Compound & System & Theory & Remark & Peak total electron-impact ionization cross section [Å²] & Electron energy at the peak of the ionization cross section [eV] \\
\hline
gaseous AlHPh & name: hydrido(phenyl)aluminium & binary-encounter-Bethe (BEB) theory on Hartree-Fock orbitals with an ωB97M-V threshold & not checked against measurements & 16.4 & 67 \\